Simulation summary

Mg2MnSe3 (Imm2), under 1 GPa by GGA-PBEsol → conduction-band effective mass 1.76 m0
σ-Ni2P2O7 (P21/c) by GGA-PBEsol (remark: not the ground state) → orientationally averaged effective hole mass (harmonic average) 1.776 m0, largest single-site spin moment (m_max) 1.619 Bohr magnetons
LaPd3B (Pm-3m) by PBEsol+SOC → DOS near EF (about ±0.2 eV) 0.840 states/eV per atom
MnIrO4 (P2/m), under biaxial strain of +2% in the (100) plane by r2SCAN+rVV10 (remark: doubtful) → lattice parameter a 4.542 Å, b 3.056 Å, lattice parameter c 5.249 Å, mass per unit volume 7.667 g/cm^3, average nearest-neighbor distance ⟨dNN⟩ 1.949 Å, shortest Mn–X distance (X in the first shell) 1.925 Å